Computed values

formula & system & theory & remark & result \\
\hline
bare α-Al$_{2}$O$_{3}$(0001) slab & ordered monolayer of the carboxylic acid C5H10O2 (R-COOH → RCOO* + H*, R = butyl, H* on a surface anion), 3.41 molecules per square nanometre, with 2 in the computational cell & rev-vdW-DF2 & this kind of calculation missed its lab check; such changes were mostly too negative & coating-induced vacuum level shift without band bending -0.70 eV \\
fully H-terminated diamond (111), i.e. one H atop each top-layer C & ordered monolayer of the alkyne C20H38 (C-H* + R-C≡CH → C-CH=CHR*, R = octadecyl), 5.21 molecules per square nanometre, with 2 in the computational cell & BEEF-vdW on rev-vdW-DF2 geometries & this kind of calculation missed its lab check; such changes were mostly too negative & coating-induced vacuum level shift without band bending -0.37 eV \\
bare (110)-oriented tantalum surface & ordered monolayer of the amine C18H39N (R-NH2 → RNH2*, R = octadecyl), 4.35 molecules per square nanometre, with 1 in the computational cell & rev-vdW-DF2 & this kind of calculation missed its lab check; such changes were mostly too negative & ΔΦ -2.78 eV \\
bare (111)-oriented silver surface & ordered monolayer of the amine C18H39N (R-NH2 → RNH2*, R = octadecyl), 5.56 molecules per square nanometre, with 2 in the computational cell & BEEF-vdW on rev-vdW-DF2 geometries & this kind of calculation missed its lab check; such changes were mostly too negative; not every molecule is bonded to the surface & ΔΦ -1.77 eV \\
bare (111)-oriented iridium surface & ordered monolayer of the amine C12H27N (R-NH2 → RNH2*, R = dodecyl), 3.93 molecules per square nanometre, with 1 in the computational cell & rev-vdW-DF2 & this kind of calculation missed its lab check; such changes were mostly too negative & ΔΦ -3.12 eV \\
bare (111)-oriented gold surface & ordered monolayer of the amine C4H11N (R-NH2 → RNH2*, R = butyl), 5.49 molecules per square nanometre, with 2 in the computational cell & BEEF-vdW on rev-vdW-DF2 geometries & this kind of calculation missed its lab check; such changes were mostly too negative; without the herringbone reconstruction; not every molecule is bonded to the surface & ΔΦ -2.10 eV \\
bare (111)-oriented aluminum surface & ordered monolayer of the sulfonic acid C8H18O3S (R-SO3H → RSO3* + ½ H2, R = octyl), 3.63 molecules per square nanometre, with 1 in the computational cell & BEEF-vdW on rev-vdW-DF2 geometries & this kind of calculation missed its lab check; such changes were mostly too negative; a thicker slab binds a little more weakly & ΔΦ -0.75 eV \\
unmodified GaN (10-10) surface & ordered monolayer of the thiol C11H24OS (R-SH → RS* + H*, R = 11-hydroxyundecyl, H* on a surface anion), 2.43 molecules per square nanometre, with 2 in the computational cell & BEEF-vdW on rev-vdW-DF2 geometries & this kind of calculation missed its lab check; such changes were mostly too negative & coating-induced vacuum level shift without band bending -0.07 eV \\
ZrO$_{2}$(001) (monoclinic, clean surface) & ordered monolayer of the phosphonic acid C4H11O3P (R-PO(OH)2 → RPO3H* + H*, R = butyl, H* on a surface anion), 3.73 molecules per square nanometre, with 1 in the computational cell & rev-vdW-DF2 & this kind of calculation missed its lab check; such changes were mostly too negative; the surface may rebuild to a lower form & coating-induced vacuum level shift without band bending -1.27 eV \\
unmodified RuAl (110) surface & ordered monolayer of the amine C18H39N (R-NH2 → RNH2*, R = octadecyl), 3.99 molecules per square nanometre, with 1 in the computational cell & r²SCAN+rVV10 on rev-vdW-DF2 geometries & this kind of calculation missed its lab check; r2SCAN+rVV10's magnetism here may be an artefact; such changes were mostly too negative & ΔΦ -2.67 eV \\
bare tetragonal SrTiO3(001), SrO-ended & ordered monolayer of the phosphonic acid C6H7O3P (R-PO(OH)2 → RPO3H* + H*, R = phenyl, H* on a surface anion), 2.2 molecules per square nanometre, with 2 in the computational cell & r²SCAN+rVV10 on rev-vdW-DF2 geometries & this kind of calculation missed its lab check; such changes were mostly too negative; protons moved, so the layer isn't quite the equation's product; includes a rearrangement of the surface & coating-induced vacuum level shift without band bending 2.14 eV \\
bare (111)-oriented rhodium surface & ordered monolayer of C6H6O (R-OH → RO* + ½ H2, R = phenyl), 4.02 molecules per square nanometre, with 2 in the computational cell & optB88-vdW on rev-vdW-DF2 geometries & this kind of calculation missed its lab check; such changes were mostly too negative; noisy by about 0.05 eV; a ring has leant over, and binds through its carbons & ΔΦ -0.84 eV \\
bare (110)-oriented niobium surface & ordered monolayer of the amine C12H27N (R-NH2 → RNH2*, R = dodecyl), 3.72 molecules per square nanometre, with 2 in the computational cell & rev-vdW-DF2 & this kind of calculation missed its lab check; such changes were mostly too negative & ΔΦ -2.33 eV \\
HfO$_{2}$(001) (monoclinic, clean surface) & ordered monolayer of the thiol C6H5F9S (R-SH → RS* + H*, R = 1H,1H,2H,2H-perfluorohexyl, H* on a surface anion), 1.9 molecules per square nanometre, with 1 in the computational cell & r²SCAN+rVV10 on rev-vdW-DF2 geometries & this kind of calculation missed its lab check; such changes were mostly too negative; the surface may rebuild to a lower form; includes a rearrangement of the surface & coating-induced vacuum level shift without band bending -0.13 eV \\
bare Cu(110) & ordered monolayer of the thiol C12H26S (R-SH → RS* + ½ H2, R = dodecyl), 5.58 molecules per nm², 1 per cell & BEEF-vdW on rev-vdW-DF2 geometries & this kind of calculation missed its lab check; without the metal adatoms that real thiolates bind; such changes were mostly too negative; a thicker slab binds a little more weakly & ΔΦ -0.53 eV \\
Ge(111), with one H on each top Ge atom & ordered monolayer of the alkene C8H8 (Ge-H* + R-CH=CH2 → Ge-CH2CH2R*, R = phenyl), 3.61 molecules per nm², 2 per cell & optB88-vdW on rev-vdW-DF2 geometries & this kind of calculation missed its lab check; such changes were mostly too negative & coating-induced vacuum level shift without band bending -0.50 eV \\
bare WC(0001), ending in W & ordered monolayer of the amine C4H11N (R-NH2 → RNH2*, R = butyl), 4.55 molecules per square nanometre, with 1 in the computational cell & r²SCAN+rVV10 on rev-vdW-DF2 geometries & this kind of calculation missed its lab check; such changes were mostly too negative & ΔΦ -2.93 eV \\
bare (0001)-oriented rhenium surface & ordered monolayer of the amine C8H19N (R-NH2 → RNH2*, R = octyl), 3.81 molecules per square nanometre, with 1 in the computational cell & r²SCAN+rVV10 on rev-vdW-DF2 geometries & this kind of calculation missed its lab check; such changes were mostly too negative & ΔΦ -2.73 eV \\
hydroxylated rutile SnO2(110), with 4.7 terminal OH and 4.7 bridging OH per nm² & ordered monolayer of the aminosilane C8H21NSi (O-H* + R-SiMe2(NMe2) → O-SiMe2R* + HNMe2, R = butyl), 3.11 molecules per square nanometre, with 2 in the computational cell & rev-vdW-DF2 & this kind of calculation missed its lab check; sensitive to the slab's thickness; such changes were mostly too negative & coating-induced vacuum level shift without band bending -0.42 eV \\
unmodified RuO$_{2}$ (110) surface & ordered monolayer of the phosphonic acid C18H39O3P (R-PO(OH)2 → RPO3H* + H*, R = octadecyl, H* on a surface anion), 3.4 molecules per square nanometre, with 2 in the computational cell & BEEF-vdW on rev-vdW-DF2 geometries & this kind of calculation missed its lab check; r2SCAN+rVV10's magnetism here may be an artefact; such changes were mostly too negative; a proton has passed between the heads, so the equation gives their average form; without spin, though the layer may be magnetic & ΔΦ -0.44 eV \\
bare (110)-oriented molybdenum surface & ordered monolayer of the alcohol C8H18O (R-OH → RO* + ½ H2, R = octyl), 4.09 molecules per square nanometre, with 2 in the computational cell & optB88-vdW on rev-vdW-DF2 geometries & this kind of calculation missed its lab check; such changes were mostly too negative; noisy by about 0.05 eV & ΔΦ -1.95 eV \\
unmodified MgO (100) surface & ordered monolayer of the amine C6H7N (R-NH2 → RNH2*, R = phenyl), 3.25 molecules per square nanometre, with 2 in the computational cell & rev-vdW-DF2 & this kind of calculation missed its lab check; such changes were mostly too negative & coating-induced vacuum level shift without band bending -0.59 eV \\
unmodified AlN (10-10) surface & ordered monolayer of the carboxylic acid C7HF5O2 (R-COOH → RCOO* + H*, R = pentafluorophenyl, H* on a surface anion), 3.24 molecules per square nanometre, with 2 in the computational cell & r²SCAN+rVV10 on rev-vdW-DF2 geometries & this kind of calculation missed its lab check; such changes were mostly too negative & coating-induced vacuum level shift without band bending -0.79 eV \\
rutile TiO$_{2}$, clean (110) surface & ordered monolayer of the thiol C6HF5S (R-SH → RS* + H*, R = pentafluorophenyl, H* on a surface anion), 3.49 molecules per square nanometre, with 2 in the computational cell & r²SCAN+rVV10 on rev-vdW-DF2 geometries & this kind of calculation missed its lab check; sensitive to the slab's thickness; such changes were mostly too negative; not every molecule is bonded to the surface; protons moved, so the layer isn't quite the equation's product & coating-induced vacuum level shift without band bending 0.70 eV \\